Calculated properties

We ran harmonic transition-state theory on RPBE//rev-vdW-DF2 on the reaction Ru(CH2CHCHCH2)(CO)3* → Ru(CO)3* + CH2CHCHCH2* on Ru(0001) precovered with 10.1 H per nm² (1.59 nm² cell) (remark: a ligand is bound by another atom than usual; the barrier may be too high, as the path starts above the reactants' lowest state; the search may have missed a lower arrangement of the layer; no saddle was found on the path; may be too fast, as any rise to the separated fragments isn't counted) and found that its log₁₀ of the forward rate constant k_f (s⁻¹) at 200 °C is 7.5, its log₁₀ of the forward rate constant k_f (s⁻¹) at 300 °C is 8.8 and its log₁₀ of the forward rate constant k_f (s⁻¹) at 400 °C is 9.7.
We ran harmonic transition-state theory on RPBE//rev-vdW-DF2 on the reaction Cu(acac)2* → Cu(CH3C(O)CHC(CH2)O)(acac)* + H* on Al-terminated θ-CuAl2(001) precovered with 16.4 H per nm² (1.83 nm² cell, acac: acetylacetonate) (remark: the surface itself rearranges; the layer rearranges into a higher form than its reference, and a lower one may exist; the barrier may be too high, as the path starts above the reactants' lowest state; may include a further rebuilding of the surface; may be too fast, as any rise to the separated fragments isn't counted) and found that its log₁₀ of the forward rate constant k_f (s⁻¹) at 200 °C is -7.5, its log₁₀ of the forward rate constant k_f (s⁻¹) at 300 °C is -4.1 and its log₁₀ of the forward rate constant k_f (s⁻¹) at 400 °C is -1.7.
We ran harmonic transition-state theory on rev-vdW-DF2 on the reaction Ti(N(CH3)2)3(Cp)* → Ti(N(CH3)2)3* + (Cp)* on Si-terminated C54-TiSi2(111) precovered with 4.4 I per nm² (1.82 nm² cell) (remark: this method missed its lab check on clean surfaces' barriers; the layer rearranges into a higher form than its reference, and a lower one may exist; only an estimate, as no saddle converged; may be too fast, as any rise to the separated fragments isn't counted) and found that its log₁₀ of the forward rate constant k_f (s⁻¹) at 200 °C is -5.0, its log₁₀ of the forward rate constant k_f (s⁻¹) at 300 °C is -2.2, its log₁₀ of the forward rate constant k_f (s⁻¹) at 400 °C is -0.3 and its log10(reaction probability per collision from the gas) at 300 °C, site blocking by the layer ignored is -15.8.
When the reaction Ta(NH)I3* → TaNI3* + H* on N-terminated ε-TaN(10-11) is calculated with harmonic transition-state theory on optB88-vdW//rev-vdW-DF2 (remark: the same calculation in rev-vdW-DF2 missed its lab check on barriers; a pose with a barely broken bond is lower; further bonds break past the saddle), the log₁₀ of the forward rate constant k_f (s⁻¹) at 200 °C is 1.7, the log₁₀ of the forward rate constant k_f (s⁻¹) at 300 °C is 3.7 and the log₁₀ of the forward rate constant k_f (s⁻¹) at 400 °C is 5.0.
When the reaction Hf(cyclo[CCHCHCHCH])(Cp)* → Hf(Cp)* + cyclo[CCHCHCHCH]* on Si-terminated HfSi(210) (axes b < c < a) is calculated with harmonic transition-state theory on optB88-vdW//rev-vdW-DF2 (remark: the same calculation in rev-vdW-DF2 missed its lab check on barriers), the log₁₀ of the forward rate constant k_f (s⁻¹) at 200 °C is 3.0, the log₁₀ of the forward rate constant k_f (s⁻¹) at 300 °C is 4.7, the log₁₀ of the forward rate constant k_f (s⁻¹) at 400 °C is 5.9 and the base-10 logarithm of the per-site reverse rate constant in s⁻¹ at 300 °C and unit coverages is 7.4.
When the reaction AlH(CH3)2* → AlH(CH3)* + CH3* on Al/Ni-terminated NiAl(110) precovered with 7.5 Cl per nm² (0.94 nm² cell) is calculated with harmonic transition-state theory on RPBE//rev-vdW-DF2 (remark: the layer rearranges into a higher form than its reference, and a lower one may exist), the log₁₀ of the forward rate constant k_f (s⁻¹) at 200 °C is 8.3, the log₁₀ of the forward rate constant k_f (s⁻¹) at 300 °C is 9.0 and the log₁₀ of the forward rate constant k_f (s⁻¹) at 400 °C is 9.5.
When H abstraction, Mo((CH₃)₃CN)2(N(CH₃)₂)2(ads) → Mo((CH₃)₃CN)2(CH₃NCH₂)(N(CH₃)₂)(ads) + H(ads), on Mo(110) with 14.3 Zn atoms/nm² preadsorbed (1.75 nm² cell) is calculated with harmonic transition-state theory on r2SCAN+rVV10//rev-vdW-DF2 (remark: the same calculation in rev-vdW-DF2 missed its lab check on clean surfaces' barriers; may be too fast, as any rise to the separated fragments isn't counted), the log₁₀ of the forward rate constant k_f (s⁻¹) at 200 °C is -1.8, the log₁₀ of the forward rate constant k_f (s⁻¹) at 300 °C is 1.0, the log₁₀ of the forward rate constant k_f (s⁻¹) at 400 °C is 3.0 and the log10 of the reaction probability per gas-surface collision at 300 °C is -6.7.
When the Rh(100) surface step *Rh(acac)2 + *H → *Rh(acac) + *Hacac (Hacac: acetylacetone (enol), acac: acetylacetonate) is calculated with harmonic transition-state theory on RPBE//rev-vdW-DF2 (remark: the saddle is only one stage's, and another may be higher; DFT didn't follow the whole path), the base-10 logarithm of the per-site forward rate constant in s⁻¹ at 200 °C and unit coverages is 4.2, the base-10 logarithm of the per-site forward rate constant in s⁻¹ at 300 °C and unit coverages is 5.8, the base-10 logarithm of the per-site forward rate constant in s⁻¹ at 400 °C and unit coverages is 7.0 and the base-10 logarithm of the per-site reverse rate constant in s⁻¹ at 300 °C and unit coverages is 3.0.
When the elementary step SiH₄* → SiH₃* + H* on the Cp-precovered (2.7 per nm²) Si-terminated CoSi₂(111) surface (1.49 nm² cell) is calculated with harmonic transition-state theory on r2SCAN+rVV10//rev-vdW-DF2 (remark: the same calculation in rev-vdW-DF2 missed its lab check on clean surfaces' barriers; the barrier may be too high, as the path starts above the reactants' lowest state; the layer rearranges into a higher form than its reference, and a lower one may exist; the search may have missed a lower arrangement of the layer; the saddle is mainly another motion than the bond's breaking), the log₁₀ of the forward rate constant k_f (s⁻¹) at 200 °C is 2.0, the log₁₀ of the forward rate constant k_f (s⁻¹) at 300 °C is 3.6, the log₁₀ of the forward rate constant k_f (s⁻¹) at 400 °C is 4.7, the base-10 logarithm of the per-site reverse rate constant in s⁻¹ at 300 °C and unit coverages is -1.1 and the log10(reaction probability per collision from the gas) at 300 °C, site blocking by the layer ignored is -8.3.
When the reaction SiH3SiH2* → SiH3* + SiH2* on Si-terminated Mo5Si3(110) is calculated with harmonic transition-state theory on RPBE//rev-vdW-DF2, the log₁₀ of the forward rate constant k_f (s⁻¹) at 200 °C is 7.6, the log₁₀ of the forward rate constant k_f (s⁻¹) at 300 °C is 8.5 and the log₁₀ of the forward rate constant k_f (s⁻¹) at 400 °C is 9.1.
When the reaction Ni(iPr-amd)2* + H* → Ni(iPr-amd)* + HiPr-amd* on Ni/Si-terminated NiSi(010) (axes b < a < c) (HiPr-amd: N,N'-diisopropylacetamidine, iPr-amd: N,N'-diisopropylacetamidinate) is calculated with harmonic transition-state theory on r2SCAN+rVV10//rev-vdW-DF2 (remark: the same calculation in rev-vdW-DF2 missed its lab check on barriers; the surface itself rearranges; the barrier may be far too high, as the path may not begin at the reactant's lowest pose; only an estimate, as no saddle converged), the base-10 logarithm of the per-site forward rate constant in s⁻¹ at 200 °C and unit coverages is -1.2, the base-10 logarithm of the per-site forward rate constant in s⁻¹ at 300 °C and unit coverages is 1.3 and the base-10 logarithm of the per-site forward rate constant in s⁻¹ at 400 °C and unit coverages is 3.0.
We ran harmonic transition-state theory on RPBE//rev-vdW-DF2 on the reaction SiCH3* → CH3* + Si* on Ni-terminated δ-Ni2Si(100) (axes b < a < c) precovered with 13.4 Si per nm² (1.05 nm² cell) (remark: the surface itself rearranges) and found that its log₁₀ of the forward rate constant k_f (s⁻¹) at 200 °C is -2.8, its log₁₀ of the forward rate constant k_f (s⁻¹) at 300 °C is -0.1, its log₁₀ of the forward rate constant k_f (s⁻¹) at 400 °C is 1.8 and its base-10 logarithm of the per-site reverse rate constant in s⁻¹ at 300 °C and unit coverages is -4.4.
We ran harmonic transition-state theory on rev-vdW-DF2 on *HCOO → *CO₂ + *H over Ir(100) (remark: this method missed its lab check on barriers) and found that its log₁₀ of the forward rate constant k_f (s⁻¹) at 200 °C is 4.8, its log₁₀ of the forward rate constant k_f (s⁻¹) at 300 °C is 6.1, its log₁₀ of the forward rate constant k_f (s⁻¹) at 400 °C is 7.1 and its base-10 logarithm of the per-site reverse rate constant in s⁻¹ at 300 °C and unit coverages is 5.9.
We ran harmonic transition-state theory on r2SCAN+rVV10//rev-vdW-DF2 on the MoSi₂(112) surface reaction SiH₂I₂* → SiH₂I* + I* (tetragonal structure, Si-terminated slab, 5.6 at./nm² of preadsorbed I) (1.24 nm² cell) (remark: the same calculation in rev-vdW-DF2 missed its lab check on clean surfaces' barriers; the surface itself rearranges; the barrier may be far too high, as the path may not begin at the reactant's lowest pose; the layer rearranges into a higher form than its reference, and a lower one may exist; the search may have missed a lower arrangement of the layer) and found that its log₁₀ of the forward rate constant k_f (s⁻¹) at 200 °C is -2.3, its log₁₀ of the forward rate constant k_f (s⁻¹) at 300 °C is 0.3 and its log₁₀ of the forward rate constant k_f (s⁻¹) at 400 °C is 2.1.
When the decomposition of chemisorbed or physisorbed AlClF₂ to surface-bound AlClF and F on Al/Ru-terminated RuAl(110) is calculated with harmonic transition-state theory on rev-vdW-DF2 (remark: this method missed its lab check on barriers), the log₁₀ of the forward rate constant k_f (s⁻¹) at 200 °C is 7.8, the log₁₀ of the forward rate constant k_f (s⁻¹) at 300 °C is 8.8, the log₁₀ of the forward rate constant k_f (s⁻¹) at 400 °C is 9.5, the base-10 logarithm of the per-site reverse rate constant in s⁻¹ at 300 °C and unit coverages is 12.7 and the log10 of the reaction probability per gas-surface collision at 300 °C is 0.0.
We ran harmonic transition-state theory on optB88-vdW//rev-vdW-DF2 on the decomposition of chemisorbed or physisorbed CH₃OH to surface-bound CH₃O and H on Hf/N-terminated HfN(100) (remark: the same calculation in rev-vdW-DF2 missed its lab check on barriers) and found that its log₁₀ of the forward rate constant k_f (s⁻¹) at 200 °C is 10.1, its log₁₀ of the forward rate constant k_f (s⁻¹) at 300 °C is 10.5, its log₁₀ of the forward rate constant k_f (s⁻¹) at 400 °C is 10.8, its base-10 logarithm of the per-site reverse rate constant in s⁻¹ at 300 °C and unit coverages is -5.3 and its log10 of the reaction probability per gas-surface collision at 300 °C is 0.0.
We ran harmonic transition-state theory on optB88-vdW//rev-vdW-DF2 on the reaction Ti(NH3)CpCl2* → Ti(NH3)CpCl* + Cl* on N/Ti-terminated TiN(100) (remark: the same calculation in rev-vdW-DF2 missed its lab check on barriers) and found that its log₁₀ of the forward rate constant k_f (s⁻¹) at 200 °C is 10.7, its log₁₀ of the forward rate constant k_f (s⁻¹) at 300 °C is 11.1 and its log₁₀ of the forward rate constant k_f (s⁻¹) at 400 °C is 11.3.
When the reaction AlH3(N(CH3)3)* → AlH2(N(CH3)3)* + H* on Al/Ir-terminated IrAl(110) precovered with 15.6 Ir per nm² (1.02 nm² cell) is calculated with harmonic transition-state theory on optB88-vdW//rev-vdW-DF2 (remark: the same calculation in rev-vdW-DF2 missed its lab check on clean surfaces' barriers; a bond is so stretched that an adsorbate may be little more than its pieces; an adsorbed state may be short-lived; it may split as it lands; may be too fast, as any rise to the separated fragments isn't counted), the log₁₀ of the forward rate constant k_f (s⁻¹) at 200 °C is 12.3, the log₁₀ of the forward rate constant k_f (s⁻¹) at 300 °C is 12.4 and the log₁₀ of the forward rate constant k_f (s⁻¹) at 400 °C is 12.5.
When the elementary step Si₃H₈* → SiH₃SiH₂* + SiH₃* on the Si-terminated tetragonal WSi₂(112) slab bearing 4.8 CH₃ species per nm² (1.24 nm² cell) is calculated with harmonic transition-state theory on RPBE//rev-vdW-DF2 (remark: the barrier may be too high, as the path starts above the reactants' lowest state; the layer rearranges into a higher form than its reference, and a lower one may exist; DFT didn't follow the whole path; the reactant is unbound in this method, so this means little), the log₁₀ of the forward rate constant k_f (s⁻¹) at 200 °C is -16.0, the log₁₀ of the forward rate constant k_f (s⁻¹) at 300 °C is -11.2 and the log₁₀ of the forward rate constant k_f (s⁻¹) at 400 °C is -7.8.
When *CF₂O → *CFO + *F over Pt(111) is calculated with harmonic transition-state theory on rev-vdW-DF2 (remark: this method missed its lab check on barriers), the log₁₀ of the forward rate constant k_f (s⁻¹) at 200 °C is 7.2, the log₁₀ of the forward rate constant k_f (s⁻¹) at 300 °C is 7.7, the log₁₀ of the forward rate constant k_f (s⁻¹) at 400 °C is 8.1, the base-10 logarithm of the per-site reverse rate constant in s⁻¹ at 300 °C and unit coverages is 7.9 and the log10 of the reaction probability per gas-surface collision at 300 °C is -5.7.
We ran harmonic transition-state theory on rev-vdW-DF2 on CH₃C(CH)OH* → CH₃C(CH)O* + H*, Al/Cu-terminated η2-CuAl(001), axes b < c < a (remark: this method missed its lab check on barriers) and found that its log₁₀ of the forward rate constant k_f (s⁻¹) at 200 °C is 10.3, its log₁₀ of the forward rate constant k_f (s⁻¹) at 300 °C is 10.8, its log₁₀ of the forward rate constant k_f (s⁻¹) at 400 °C is 11.1 and its base-10 logarithm of the per-site reverse rate constant in s⁻¹ at 300 °C and unit coverages is 1.0.
We ran harmonic transition-state theory on RPBE//rev-vdW-DF2 on the reaction Mo((CH3)3CN)2(N(CH3)2)2* → Mo((CH3)3CN)2(N(CH3)2)* + N(CH3)2* on Si-terminated Mo3Si(110) (remark: the barrier may be far too high, as the path may not begin at the reactant's lowest pose; the reactant is unbound in this method, so this means little) and found that its log₁₀ of the forward rate constant k_f (s⁻¹) at 200 °C is 8.8, its log₁₀ of the forward rate constant k_f (s⁻¹) at 300 °C is 9.6 and its log₁₀ of the forward rate constant k_f (s⁻¹) at 400 °C is 10.1.
When the elementary step Al(N(CH₃)₂)3Br(ads) → Al(N(CH₃)₂)2Br(ads) + N(CH₃)₂(ads) on ZrAl₃(110) (D0₂₃ structure, Al termination) is calculated with harmonic transition-state theory on r2SCAN+rVV10//rev-vdW-DF2 (remark: the same calculation in rev-vdW-DF2 missed its lab check on barriers), the log₁₀ of the forward rate constant k_f (s⁻¹) at 200 °C is 8.9, the log₁₀ of the forward rate constant k_f (s⁻¹) at 300 °C is 9.6, the log₁₀ of the forward rate constant k_f (s⁻¹) at 400 °C is 10.0 and the base-10 logarithm of the per-site reverse rate constant in s⁻¹ at 300 °C and unit coverages is -2.7.
When splitting of W(C₂H₄)Br* into co-products WBr* and C₂H₄* on the (110) face of tungsten is calculated with harmonic transition-state theory on r2SCAN+rVV10//rev-vdW-DF2 (remark: the same calculation in rev-vdW-DF2 missed its lab check on barriers), the log₁₀ of the forward rate constant k_f (s⁻¹) at 200 °C is -4.1, the log₁₀ of the forward rate constant k_f (s⁻¹) at 300 °C is -1.2, the log₁₀ of the forward rate constant k_f (s⁻¹) at 400 °C is 0.8 and the base-10 logarithm of the per-site reverse rate constant in s⁻¹ at 300 °C and unit coverages is 1.1.
When the reaction Rh(CO)₂* → Rh(CO)* + CO* on the Al/Rh termination of RhAl(110) precovered by Al(CH₃) at 5.9 per nm² (1.01 nm² cell) is calculated with harmonic transition-state theory on RPBE//rev-vdW-DF2 (remark: the saddle has no imaginary mode on a rigid slab), the log₁₀ of the forward rate constant k_f (s⁻¹) at 200 °C is 6.8, the log₁₀ of the forward rate constant k_f (s⁻¹) at 300 °C is 7.8 and the log₁₀ of the forward rate constant k_f (s⁻¹) at 400 °C is 8.6.
We ran harmonic transition-state theory on RPBE//rev-vdW-DF2 on the elementary step TiF₄* → TiF₃* + F* on Al₃Ti(110) (Al termination) with C₂H₅ pre-adsorbed at 5.7 per nm² (1.4 nm² cell) (remark: the surface itself rearranges; the layer rearranges into a higher form than its reference, and a lower one may exist; an adsorbed state may be short-lived; the barrier may be too high, as the path starts above the reactants' lowest state; the saddle has no imaginary mode on a rigid slab; may be too fast, as any rise to the separated fragments isn't counted; the reactant is unbound in this method, so this means little) and found that its log₁₀ of the forward rate constant k_f (s⁻¹) at 200 °C is 4.1, its log₁₀ of the forward rate constant k_f (s⁻¹) at 300 °C is 5.6 and its log₁₀ of the forward rate constant k_f (s⁻¹) at 400 °C is 6.7.
We ran harmonic transition-state theory on r2SCAN+rVV10//rev-vdW-DF2 on the reaction IrF6* → IrF5* + F* on Si-terminated IrSi(011) (axes b < a < c) precovered with 7.6 CH3 per nm² (1.57 nm² cell) (remark: the same calculation in rev-vdW-DF2 missed its lab check on clean surfaces' barriers; the layer rearranges into a higher form than its reference, and a lower one may exist; may be too fast, as any rise to the separated fragments isn't counted) and found that its log₁₀ of the forward rate constant k_f (s⁻¹) at 200 °C is 11.3, its log₁₀ of the forward rate constant k_f (s⁻¹) at 300 °C is 11.5 and its log₁₀ of the forward rate constant k_f (s⁻¹) at 400 °C is 11.6.
We ran harmonic transition-state theory on rev-vdW-DF2 on the reaction SiF2* → SiF* + F* on Si-terminated ZrSi2(021) (axes c < a < b) (remark: this method missed its lab check on barriers; the barrier may be too low, as DFT didn't follow the whole path) and found that its log₁₀ of the forward rate constant k_f (s⁻¹) at 200 °C is 6.3, its log₁₀ of the forward rate constant k_f (s⁻¹) at 300 °C is 7.4, its log₁₀ of the forward rate constant k_f (s⁻¹) at 400 °C is 8.2, its base-10 logarithm of the per-site reverse rate constant in s⁻¹ at 300 °C and unit coverages is 5.2 and its log10 of the reaction probability per gas-surface collision at 300 °C is 0.0.